formula; symmetry; theory; remark; ω_max(Γ) [1/cm]
CsLuTe2; R-3m; PET-OMAD-S (machine-learned potential); without LO-TO splitting; 127
Au2Sc2Mg; P4/mbm; PET-OMat-S (machine-learned potential); without LO-TO splitting; 252
SbTeSe; C2/m; PBEsol; without LO-TO splitting; 211
Au5Ta; Amm2; PBEsol; without LO-TO splitting; 153
Ir4Mg; I4/m; PBEsol; without LO-TO splitting; 341
ZnAu2Ni; P4mm; PET-OMat-S (machine-learned potential); without LO-TO splitting; 207
LaScCu4; P6/mmm; PBEsol; without LO-TO splitting; 214
Ta2Zr; P63/mmc; PBEsol; without LO-TO splitting; 221
ScMnPt2; I4/mmm; SevenNet-l3i5 (machine-learned potential); without LO-TO splitting; 234
WMoCrC3; P3m1; MACE-MPA-0 (machine-learned potential); without LO-TO splitting; 597
GaCoMnNb; F-43m; MACE-MPA-0 (machine-learned potential); without LO-TO splitting; 231
W2NiCoP4; P-3m1; PET-OMat-S (machine-learned potential); without LO-TO splitting; 388